Simulation summary

crystal; system; method; remark; result
(101) surface of α-cristobalite SiO2 with a single-silanol density of 4.9 nm⁻²; "surface O atom (bonded to Si, and to Ru of the adsorbate; accepting an H bond from O; 0.4 Å below the adsorbate-free surface's top heavy atom) beside the adsorbed product of the step O-Ru(C5H5)* + N2H4 → O-Ru(NHNH2)* + CpH (earlier: RuCp2 binds at O-H and loses Cp as CpH), adsorbed at an areal density of 0.61/nm²"; r2SCAN+rVV10; the product may have lower forms; "bond length d(O-Si) 1.60 Å; distance from surface O to the bonded Ru atom of the adsorbate 2.07 Å; r(H···A) as hydrogen-bond acceptor from O–H 2.16 Å"
diamond cubic Si; substitutional Al atom complexed with an interstitial O atom (Al_Si–O_i), charge state -1, C1 symmetry, close to Cs; PBEsol at r2SCAN's lattice; -; "bond length r(O–Si) at the defect centre (64-site cell, one-point Brillouin-zone sampling) 1.619 Å; bond length r(Al–O) at the defect centre (64-site cell, one-point Brillouin-zone sampling) 1.720 Å"